DFT results

| compound | space group | functional | result | lab value |
|---|---|---|---|---|
| LiAlSb | P-3m1 | r2SCAN+rVV10 | density-of-states mass of the electrons 0.96 mₑ; electron mass in the lightest direction 0.25 mₑ; electron mass in the heaviest direction 0.44 mₑ; electrons' distance to the next band at their edge 0.59 eV; density-of-states mass of the holes 0.37 mₑ; hole mass in the lightest direction 0.12 mₑ | - |
| vacancy-ordered double perovskite Cs<sub>2</sub>SnI<sub>6</sub> | - | DFT-r2SCAN | density-of-states mass of the electrons 0.271 mₑ; electron mass in the lightest direction 0.288 mₑ; electron mass in the heaviest direction 0.288 mₑ; electrons' distance to the next band at their edge 4.06 eV; density-of-states mass of the holes 5.019 mₑ; hole mass in the lightest direction 1.305 mₑ | - |
| ScSbO<sub>4</sub> | P2/c | DFT-r2SCAN | density-of-states mass of the electrons 0.60 mₑ; electron mass in the lightest direction 0.46 mₑ; electron mass in the heaviest direction 1.09 mₑ; electrons' distance to the next band at their edge 1.27 eV; density-of-states mass of the holes 6.55 mₑ; hole mass in the lightest direction 1.94 mₑ | - |
| Zn2PtTe2I4 | P-3m1 | DFT-r2SCAN | density-of-states mass of the electrons 0.94 mₑ; electron mass in the lightest direction 0.39 mₑ; electron mass in the heaviest direction 0.56 mₑ; electrons' distance to the next band at their edge 0.32 eV; density-of-states mass of the holes in r2SCAN 4.38 mₑ; hole mass in the lightest direction 0.76 mₑ | - |
| Cu<sub>4</sub>SBr<sub>2</sub> | P2<sub>1</sub> | r2SCAN+D4 | density-of-states mass of the electrons 0.28 mₑ; electrons' least distance to the next band, among the states near their edge 0.52 eV; electron mass in the lightest direction 0.24 mₑ; electron mass in the heaviest direction 0.34 mₑ; electrons' distance to the next band at their edge 0.62 eV; density-of-states mass of the holes 4.98 mₑ | - |
| Na<sub>3</sub>SbS<sub>4</sub> | I-43m | DFT-r2SCAN | density-of-states mass of the electrons 0.98 mₑ; electron mass in the lightest direction 1.04 mₑ; electron mass in the heaviest direction 1.04 mₑ; electrons' distance to the next band at their edge 1.95 eV; density-of-states mass of the holes 3.06 mₑ; hole mass in the lightest direction 1.58 mₑ | - |
| willemite-II Si<sub>3</sub>N<sub>4</sub> | - | DFT-r2SCAN | density-of-states mass of the electrons 3.89 mₑ; electron mass in the lightest direction 0.80 mₑ; electron mass in the heaviest direction 0.80 mₑ; electrons' distance to the next band at their edge 0.13 eV; density-of-states mass of the holes 16.57 mₑ; hole mass in the lightest direction 1.46 mₑ | Si3N4 (amorphous): electron mass = 0.5 m_e (film, approximate value) |
| PbV<sub>2</sub>O<sub>6</sub> | C2/m | DFT-r2SCAN | density-of-states mass of the electrons 12.23 mₑ; electron mass in the lightest direction 4.24 mₑ; electron mass in the heaviest direction 26.27 mₑ; electrons' distance to the next band at their edge 0.34 eV; density-of-states mass of the holes 5.00 mₑ; hole mass in the lightest direction 1.83 mₑ | - |
| Nowotny–Juza LiZnN | - | DFT-r2SCAN | density-of-states mass of the electrons 0.147 mₑ; electron mass in the lightest direction 0.156 mₑ; electron mass in the heaviest direction 0.156 mₑ; electrons' distance to the next band at their edge 5.00 eV; density-of-states mass of the holes 2.612 mₑ; hole mass in the lightest direction 0.872 mₑ | - |
| KLi<sub>2</sub>SbS<sub>4</sub> | I-42m | DFT-r2SCAN | density-of-states mass of the electrons 0.75 mₑ; electron mass in the lightest direction 0.70 mₑ; electron mass in the heaviest direction 0.86 mₑ; electrons' distance to the next band at their edge 1.74 eV; density-of-states mass of the holes 3.74 mₑ; hole mass in the lightest direction 2.39 mₑ | - |
| La<sub>3</sub>GaO<sub>6</sub> | Cmc2<sub>1</sub> | DFT-r2SCAN | density-of-states mass of the electrons 0.68 mₑ; electron mass in the lightest direction 0.63 mₑ; electron mass in the heaviest direction 0.85 mₑ; electrons' distance to the next band at their edge 0.70 eV; density-of-states mass of the holes 8.03 mₑ; hole mass in the lightest direction 2.08 mₑ | - |
| CuI | P4/nmm | r2SCAN+D4 | density-of-states mass of the electrons 0.24 mₑ; electrons' least distance to the next band, among the states near their edge 1.25 eV; electron mass in the lightest direction 0.24 mₑ; electron mass in the heaviest direction 0.26 mₑ; electrons' distance to the next band at their edge 1.34 eV; density-of-states mass of the holes 2.02 mₑ | CuI (F-43m): electron mass = 0.33 m_e (from emission band temperature shift, exciton-electron collision emission) |
| Mn3Cl8 | P2 | r2SCAN+rVV10 | density-of-states mass of the electrons 4.94 mₑ; electron mass in the lightest direction 1.94 mₑ; electrons' distance to the next band at their edge 0.43 eV; density-of-states mass of the holes 6.56 mₑ; hole mass in the lightest direction 0.84 mₑ; holes' distance to the next band at their edge 0.88 eV | - |
| CaSn(BO3)2 | R-3 | DFT-r2SCAN | density-of-states mass of the electrons 0.73 mₑ; electron mass in the lightest direction 0.59 mₑ; electron mass in the heaviest direction 1.28 mₑ; electrons' distance to the next band at their edge 2.81 eV; density-of-states mass of the holes 9.81 mₑ; hole mass in the lightest direction 2.48 mₑ | - |
| YBi3O2S4 | P4mm | r2SCAN+rVV10 | density-of-states mass of the electrons 1.15 mₑ; electron mass in the lightest direction 0.21 mₑ; electrons' distance to the next band at their edge 0.41 eV; density-of-states mass of the holes 1.35 mₑ; hole mass in the lightest direction 0.18 mₑ; holes' distance to the next band at their edge 0.14 eV | - |
| CrSBr | P4<sub>2</sub>/mmc | r2SCAN+rVV10 | density-of-states mass of the electrons 0.36 mₑ; electron mass in the lightest direction 0.09 mₑ; electron mass in the heaviest direction 1.86 mₑ; electrons' distance to the next band at their edge 0.30 eV; density-of-states mass of the holes 1.18 mₑ; hole mass in the lightest direction 0.37 mₑ | - |
| BiScO<sub>2</sub>Br<sub>2</sub> | Pmma | r2SCAN+rVV10 | density-of-states mass of the electrons 0.83 mₑ; electron mass in the lightest direction 0.60 mₑ; electron mass in the heaviest direction 1.42 mₑ; electrons' distance to the next band at their edge 0.07 eV; density-of-states mass of the holes 3.54 mₑ; hole mass in the lightest direction 0.66 mₑ | - |
| Sb<sub>2</sub>SeS<sub>2</sub> | R3m | r2SCAN+rVV10 | density-of-states mass of the electrons 0.31 mₑ; electron mass in the lightest direction 0.23 mₑ; electron mass in the heaviest direction 0.76 mₑ; electrons' distance to the next band at their edge 0.83 eV; density-of-states mass of the holes 0.62 mₑ; hole mass in the lightest direction 0.45 mₑ | - |
| PbSnS2 | P21 | r2SCAN+rVV10 | density-of-states mass of the electrons 1.13 mₑ; electron mass in the lightest direction 0.21 mₑ; electron mass in the heaviest direction 0.43 mₑ; electrons' distance to the next band at their edge 0.34 eV; density-of-states mass of the holes 0.45 mₑ; hole mass in the lightest direction 0.24 mₑ | - |
| tetragonal BiOI | P4/nmm | r2SCAN+rVV10 | density-of-states mass of the electrons 0.76 mₑ; electron mass in the lightest direction 0.21 mₑ; electron mass in the heaviest direction 15.23 mₑ; electrons' distance to the next band at their edge 0.63 eV; density-of-states mass of the holes 3.72 mₑ; hole mass in the lightest direction 0.51 mₑ | - |
| NaAg<sub>3</sub>O<sub>2</sub> | Ibam | DFT-r2SCAN | density-of-states mass of the electrons 1.104 mₑ; electron mass in the lightest direction 0.844 mₑ; electron mass in the heaviest direction 1.276 mₑ; electrons' distance to the next band at their edge 1.14 eV; density-of-states mass of the holes 1.387 mₑ; hole mass in the lightest direction 0.747 mₑ | - |
| Cs<sub>3</sub>AuSn<sub>4</sub> | Pmmn | r2SCAN+rVV10 | density-of-states mass of the electrons 1.07 mₑ; electron mass in the lightest direction 0.39 mₑ; electron mass in the heaviest direction 1.11 mₑ; electrons' distance to the next band at their edge 0.00 eV; density-of-states mass of the holes 2.32 mₑ; hole mass in the lightest direction 0.18 mₑ | - |
| Sr<sub>2</sub>BiTaO<sub>6</sub> | P2<sub>1</sub> | DFT-r2SCAN | density-of-states mass of the electrons 1.46 mₑ; electron mass in the lightest direction 0.92 mₑ; electron mass in the heaviest direction 2.16 mₑ; electrons' distance to the next band at their edge 0.38 eV; density-of-states mass of the holes 6.48 mₑ; hole mass in the lightest direction 3.76 mₑ | - |
| InGeSbO<sub>6</sub> | P312 | DFT-r2SCAN | density-of-states mass of the electrons 0.24 mₑ; electron mass in the lightest direction 0.23 mₑ; electron mass in the heaviest direction 0.26 mₑ; electrons' distance to the next band at their edge 4.49 eV; density-of-states mass of the holes 14.82 mₑ; hole mass in the lightest direction 1.62 mₑ | - |